Simulation summary

[r2SCAN+rVV10] tetragonal LaNi2P2(100) (I4/mmm, No. 139), 4.0 Å thick film: N(E) within ~0.2 eV of EF = 0.551 states/eV per atom
[r2SCAN] cubic LiIn (Pm-3m, No. 221): N(E) within ~0.2 eV of EF = 0.279 states/eV per atom, mean Fermi velocity ⟨vF⟩ = 12.84 10⁵ m/s
[PBE] SrHfZn2 (P4/mmm), (110) surface, 7.4 Å film: N(E) within ~0.2 eV of EF = 0.858 states/eV per atom
[r2SCAN] Na2CuO2 (Immm), (010) surface, 4.5 Å film: N(E) within ~0.2 eV of EF = 0.188 states/eV per atom, spin polarization around the Fermi energy = 92.21 %, highest spin magnetic moment among all atomic sites = 0.489 μB
[PBE] Pt2Al3, slab model of the (10-10) surface, thickness ≈ 11 Å, Si substituted for the outermost Al: N(E) within ~0.2 eV of EF = 0.328 states/eV per atom
[PBEsol] orthorhombic FeB4(010) (Pnnm, No. 58), 7.9 Å thick film (remark: doubtful): N(E) within ~0.2 eV of EF = 0.365 states/eV per atom
[PBEsol] monoclinic PtNi6 (C2/m, No. 12): N(E) within ~0.2 eV of EF = 1.637 states/eV per atom, spin polarization around the Fermi energy = -75.22 %, highest spin magnetic moment among all atomic sites = 0.663 μB
[PBE] monoclinic Au5Ag(100) (C2/m, No. 12), 21.5 Å thick film: N(E) within ~0.2 eV of EF = 0.307 states/eV per atom
[PBEsol] Co (Fm-3m), (001) surface, 5.2 Å film: N(E) within ~0.2 eV of EF = 1.491 states/eV per atom, spin polarization around the Fermi energy = -78.88 %, highest spin magnetic moment among all atomic sites = 1.857 μB
[r2SCAN+rVV10] hexagonal TaN (P63/mmc, No. 194): N(E) within ~0.2 eV of EF = 0.236 states/eV per atom, mean Fermi velocity ⟨vF⟩ = 5.118 10⁵ m/s
[PBEsol] rhombohedral Ca2P(11-20) (R-3m, No. 166), 6.2 Å thick film: N(E) within ~0.2 eV of EF = 0.581 states/eV per atom
[r2SCAN] hexagonal Pd2Si(10-10) (P-62m, No. 189), 5.6 Å thick film (remark: doubtful): N(E) within ~0.2 eV of EF = 0.296 states/eV per atom
[PBE] rhombohedral TiTaSi2 (R-3m, No. 166): N(E) within ~0.2 eV of EF = 0.620 states/eV per atom, mean Fermi velocity ⟨vF⟩ = 3.929 10⁵ m/s
[PBEsol] rocksalt CdO(001), 9.6 Å thick film: N(E) within ~0.2 eV of EF = 0.070 states/eV per atom
[LDA] CdI2-type FeBr2: N(E) within ~0.2 eV of EF = 1.274 states/eV per atom, mean Fermi velocity ⟨vF⟩ = 0.813 10⁵ m/s, spin polarization around the Fermi energy = -100 %, highest spin magnetic moment among all atomic sites = 3.327 μB [experiment: ordered moment = 4.2 μB (for Fe, 4.2 K)]
[rev-vdW-DF2] tetragonal WSi2(001), 7.8 Å thick film: N(E) within ~0.2 eV of EF = 0.569 states/eV per atom
[PBEsol] tetragonal TiVO4 (I-4m2, No. 119): N(E) within ~0.2 eV of EF = 0.526 states/eV per atom, spin polarization around the Fermi energy = 94.41 %, highest spin magnetic moment among all atomic sites = 0.953 μB
[PBE] tetragonal Hf2TiN3(001) (I4/mmm, No. 139), 13.5 Å thick film: N(E) within ~0.2 eV of EF = 0.372 states/eV per atom
[RPBE] MgPb (C2/m), (001) surface, 16.1 Å film: N(E) within ~0.2 eV of EF = 0.384 states/eV per atom
[PBEsol] tetragonal ZrLiSiAs(100) (P4/nmm, No. 129), 7.3 Å thick film: N(E) within ~0.2 eV of EF = 0.477 states/eV per atom
[PBE] half-Heusler LuPtBi(110), 6.9 Å thick film: N(E) within ~0.2 eV of EF = 0.316 states/eV per atom
[LDA] gamma-MoC (P-6m2), (11-20) surface, 5.8 Å film: N(E) within ~0.2 eV of EF = 0.588 states/eV per atom
[PBEsol] ZrN, slab model of the (10-10) surface, approximately 8 Å thick: N(E) within ~0.2 eV of EF = 0.384 states/eV per atom
[r2SCAN] cubic NbRu2Al(110) (Fm-3m, No. 225), 4.3 Å thick film: N(E) within ~0.2 eV of EF = 0.746 states/eV per atom